First-principles data

cubic B₆Zr [Pm3̄m, #221] by DFT-PBE => volume 9.5 Å^3/atom
Sr2HoWO6 [C2/m] by r2SCAN+U (remark: 4f moments left out) => magnetic moment per atom 0.00 Bohr magnetons per atom